Calculated properties

compound & symmetry & theory & result \\
\hline
Zn$_3$Al$_2$Te$_6$ & #5 & r²SCAN+rVV10 & cell volume per atom 29.5 A^3/atom \\
Y$_2$MgBe$_2$Si$_2$O$_{10}$ & #14 & DFT-r2SCAN & net magnetization 0.00 μB per atom \\